| formula | space group | system | method | result |
|---|---|---|---|---|
| Co2NiCuBe3 | I4mm | - | r²SCAN | E_form -0.20 eV atom⁻¹ |
| ThFeCo4 | P-6m2 | - | r²SCAN | mean atomic volume 14.4 Å3/atom |
| AgGeIO6 | P312, #149 | - | r2SCAN+rVV10 | ρ_calc 5.90 g/cm³; energy relative to competing phases 53 meV per atom; cohesive energy 3.66 eV atom⁻¹ |
| V3Mn3C | Fd-3m | - | PBEsol | ρ_calc 7.19 g/cm³; energy relative to competing phases 74 meV per atom; electronic DOS g(E_F) 1.01 per eV per atom |
| Co4Ni(11-3) surface | P2_1/m, #11 | - | r²SCAN | E_vac − E_F 4.76 eV |
| Y2PtSe4 | Pbam | - | r2SCAN+rVV10 | mean atomic volume 23.5 Å3/atom |
| Fe2TiGa | Fm-3m, #225 | double counting: fixed, kelvin: 600 | PBEsol+DMFT at 600 K with a fixed double counting | DMFT magnetic-ion character of the band-edge states (lesser of the two edge values, 0 if there is no gap or a broad band defines it) 0.00 % |
| Mn3Cu | P4/nmm | - | r²SCAN | maximum magnetic moment on an individual atom 3.76 μB; saturation magnetisation μ_0M_s 0.00 T; abs((N_↑ − N_↓)/(N_↑ + N_↓)) at E_F 0.00 %; min(E_non-FM) − E_FM -293 meV per magnetic atom |
| NaAgCuAuS2 | P2/c, #13 | - | r²SCAN | mean atomic volume 19.6 Å3/atom |
| Ni3Mo2N4 | P2/m, #10 | - | r²SCAN | maximum magnetic moment on an individual atom 1.37 μB; saturation magnetisation μ_0M_s 0.14 T; abs((N_↑ − N_↓)/(N_↑ + N_↓)) at E_F 40 %; min(E_non-FM) − E_FM -65 meV per magnetic atom |
| Ti4CO2 | I4/mmm | - | r2SCAN+rVV10 | ρ_calc 5.10 g/cm³; energy relative to competing phases 89 meV per atom; cohesive energy 6.67 eV atom⁻¹; electronic DOS g(E_F) 0.62 per eV per atom |
| Pt2ZnIn | I4/mmm, #139 | - | r2SCAN+rVV10 | ρ_calc 15.10 g/cm³; energy relative to competing phases 66 meV per atom; cohesive energy 4.69 eV atom⁻¹; electronic DOS g(E_F) 0.22 per eV per atom |